First-principles data

Task: estimate the r²SCAN+D3(BJ) result for HfPtSe4 (C2/m) (-0.8% biaxial strain in the (100) plane).
Answer: energy relative to the unstrained structure 1.293 meV/atom and mean in-plane normal stress in the tension-positive convention -1.030 GPa

Q: What does rigid-ion Morse (force field) give for MnZnO2 (Pmc21) (-2% biaxial strain in the (001) plane)?
A: The energy relative to the unstrained structure is 4.156 meV/atom and the mean in-plane normal stress in the tension-positive convention is -2.763 GPa.

Q: What does EAM (force field) give for Ti3Pt2CuAl6 (Imm2) (+3% biaxial strain in the (010) plane, other dimensions held)?
A: The energy relative to the unstrained structure is 17.40 meV/atom and the mean in-plane normal stress in the tension-positive convention is 4.921 GPa.

Q: What does MACE-MPA-0 (machine-learned potential) give for RuCu4Al10 (R-3m) (biaxially strained by +0.8% in the (0001) plane)?
A: The energy relative to the unstrained structure is 1.175 meV/atom and the mean in-plane normal stress in the tension-positive convention is 1.427 GPa.